compound; case; functional; remark; result
an O vacancy near the interface of SiO2 on relaxed Si0.5Ge0.5(001); 0.0 Å into the amorphous SiO2 from interface 1, at a site bonded to 2 Si, Fermi level at the VBM of Si0.5Ge0.5, against O2 molecules; HISS; "one site in one model; not checked against measurements"; "defect formation energy E_f for q = 0 4.91 eV; defect formation energy E_f for q = -1 8.70 eV; defect formation energy E_f for q = -2 10.26 eV"
amorphous In-Zn-O with In:Zn = 2:1; "In atom (neighbours O at 2.05, 2.12, 2.15 and 2.22 Å; H at 1.89 Å; nearest metal In at 3.13 Å; 1.89 Å from the defect) at an O vacancy holding one H (charge +1; as H on metal; the missing O was bonded to 3 In and 1 Zn; nearest metals In at 2.0 Å, Zn at 2.2 Å, In at 2.2 Å, In at 2.7 Å and Zn at 3.3 Å)"; LAK on r²SCAN geometries; "such values missed their lab check, which had only other elements; a learned potential made the glass; the sign means little, as η is near 1"; "¹¹⁵In quadrupole coupling C_Q (eQV_zz/h) 149 MHz; electric-field-gradient (EFG) asymmetry η 0.97"